Formula; Case; Method; Remark; E(+3/+2) − EV, with EV of InAs [eV]; E(+3/+1) − EV, with EV of InAs [eV]; E(+2/+1) − EV, with EV of InAs [eV]; E(+1/0) − EV, with EV of InAs [eV]; E(+1/-1) − EV, with EV of InAs [eV]; E(0/-1) − EV, with EV of InAs [eV]
an In vacancy near the interface of HfO2 on In-terminated InAs(001); 1.0 Å into the InAs from interface 2, the lower cation-terminated (001) face of InAs against HfO2, at a site bonded to 2 As + 2 O; DFT (r2SCAN); "one site in one model; one charge is only metastable; the defect moves or rebonds away from this site; the same calculation in HSE06 missed its lab check"; 0.27; 0.03; -0.21; 0.70; 0.55; 0.40